DFT results

crystal  symmetry  system  method  remark  lowest optical phonon at the zone centre (negative if imaginary) [cm⁻¹]
MoIr5  Cmmm  on the lattice of CrIr5  GGA-PBEsol  -  126.0
Ba4CuZn  P4/mmm, no. 123  -  HSE  -  21.66
Ge3Si2C  P3m1  -1% biaxial strain in the (10-10) plane  r²SCAN  -  74.27
Ni2CuAl  P4/mmm, no. 123  -  SOGGA11  -  158.4
B4NPAs2  Pm, no. 6  -  r²SCAN  -  -184.2
KAuH2  Immm, no. 71  -  PET-OMAD-S (machine-learned potential)  -  -42.79
Be2Zn3Se4Te  R3m, no. 160  -  HSE  -  41.03
YTiF6  Fm-3m, no. 225  -  r²SCAN  doubtful: the run may have ended in a false, metastable or unconverged electronic or spin state  -790.4